First-principles data

* VWCN [R3m, No. 160], O replacing N (O_{N}), 25% O: r2SCAN+rVV10 density of states within about 0.4 eV of the Fermi level 0.492 states/eV per atom
* cadmium dichloride (CdCl2), neutral vacancy on the Cl sublattice (V_{Cl}) in a sheet, 36-atom cell: GGA-PBEsol (remark: doubtful) electron affinity 4.86 eV
* Hf6C5 [C2/m], (110) surface, 4.7 Å film: GGA-PBEsol density of states within about 0.2 eV of the Fermi level 0.703 states/eV per atom
* CdHgSSe [R3m, No. 160]: Stillinger-Weber (force field) volume 26.4 Å³ per atom
* In3Ga2Al3PN7 [Cm, No. 8]: PET-OMat-S (machine-learned potential) volume 13.9 Å³ per atom
* GaAl4P3As2 [Imm2, No. 44], (100) slab, 7.9 Å film: GGA-PBE electron affinity 4.17 eV
* willemite-II trisilicon tetranitride, neutral vacancy on the Si sublattice (V_{Si}), 28-atom cell, Si-rich: rSCAN (remark: doubtful: it includes the strain energy of another functional's geometry) defect formation energy 10.57 eV
* Mg2AsI [P3m1, No. 156], Te replacing I (Te_{I}), under -0.75% of biaxial strain in the (0001) plane (on the ordered crystal's own axes), 11.1% Te: r²SCAN calculated widest gap near the Fermi level 1.549 eV, calculated gap between filled and empty levels 0.000 eV